DFT (r2SCAN) gives Si on Y's site next to interstitial O in cubic Y2O3 (Ia-3) (charge +1, C1 symmetry, local vibrational mode: the 5th highest of 5) (remark: its lab check passed, but had no case like this; may lie within the host's longitudinal optical band) an isotopic shift Δν in the harmonic approximation (³⁰Si relative to ²⁸Si at the Si atom of the defect) of -2.7 cm-1 and a harmonic ¹⁶O → ¹⁸O isotope shift for the defect O atom of -4.3 cm-1. rev-vdW-DF2 gives the AbBcA BaCcB to AbBcA CbAaC sliding transition in a bilayer of α-In₂Se₃-type In₂S₃ with the fourfold sides outward (stacking notation starts at the bottom, capitals mark anions) (remark: not checked against measurements; a layer's own planes slip at some shifts, so it may keep its form only by symmetry; this method probably binds layers somewhat too strongly) a layer-layer binding energy of 16.74 meV Å⁻². DFT (r2SCAN) gives Co on Ga's site in GaAl3P4 (P-43m) (an ordered alloy) a Bader charge on Co for defect charge state q = +1 of 0.45 e and a Bader charge on Co for defect charge state q = -1 of 0.63 e. LAK on r2SCAN geometries predicts that an O atom (bonded to 1 In, 1 Ga and 2 Zn; 2.68 Å from the defect) at an O vacancy holding one H (charge -1; as H on metal; the missing O was bonded to 2 In and 2 Zn; nearest metals Zn at 1.8 Å, In at 1.9 Å, In at 1.9 Å, Zn at 2.5 Å and Zn at 3.1 Å) in amorphous 5:1:6 indium-gallium-zinc oxide (remark: such values missed their lab check; a learned potential made the glass; the structure isn't a minimum in HSE06; metals trap two of the electrons, and in HSE06 such forms are almost never as stable as charge +1) has an oxygen-17 quadrupolar coupling C_Q of 2.11 MHz.